First-principles data

| Formula | Symmetry | Functional | Remark | Electron effective mass [m_e] | experiment |
|---|---|---|---|---|---|
| BiSbSe2Te | R3m | r2SCAN+D3(BJ) | - | 0.15 | - |
| Ga6As5N | P31m | mBJ | - | 0.11 | - |
| In2GaSe2S | Cm, No. 8 | PBE+D3(BJ) | - | 0.09 | - |
| 3R-MoS2 | - | non-SCC DFTB+LJ (tight binding) | - | 0.89 | MoS2 (P63/mmc): electron mass = 0.85 m_e (approximate, electron-doped surface layer, density of order 1e13 cm-2, ARPES) |
| GaSc2AlO6 (gallium scandium aluminum oxide) | R3, No. 146 | PBEsol | - | 0.70 | - |
| orthorhombic Sb2Se3 | - | PBEsol+D3 | - | 0.18 | electron mass = 2.2 m_e |
| BiSbSeTe2 | P2_1/m, No. 11 | r2SCAN+D3(BJ) | - | 0.10 | - |
| AlB2P3 | I-4m2 | RPBE | doubtful | 0.36 | - |